Computed values

ωB97X-D3(BJ) gives the protolysis reaction HfCl4(g) + (CH3)3CNH2(g) → Hf((CH3)3CNH)Cl3(g) + HCl(g) a d(Hf-Cl) for the reacting bond of reactant 1 of 2.31 Å, a Hf-Cl Mayer BO (reacting bond, reactant 1) of 1.17, a Hf partial charge in the first reactant (Hirshfeld scheme) of 0.66 e, a length of the reacting H–N bond in the second reactant of 1.02 Å and a H–N Mayer bond order in the second reactant (reacting bond) of 0.99.